Simulation summary

With r2SCAN, we obtain for niobium diffusion via vacancies in cubic Mo (Im-3m) (replacing molybdenum, with a molybdenum-site vacancy as its partner) a Bader charge of Nb (at the transition state) of 0.70 e, a magnetic moment of Nb (at the transition state) of 0.0 μB, a relaxation volume (at the transition state) of -3.8 Å³ and a shortest Nb-Mo distance (at the transition state) of 2.72 Å.